Computed values

A defect pair of substitutional Zn and the vacancy in Mo (at the energy minimum of the migration path) was studied in r²SCAN (remark: the same calculation in PBEsol missed its lab check), where its defect relaxation volume equals -7.1 Å3. Within B2GP-PLYP-D3(BJ)//ωB97X-D3(BJ), the gas-phase ion-pair formation e⁻ + AlMe2(GeH3) → AlMe(GeH3)⁺ + CH3⁻ + e⁻ (remark: not checked against measurements) is found to have a thermodynamic energy threshold E_thr at 0 K of 9.59 eV.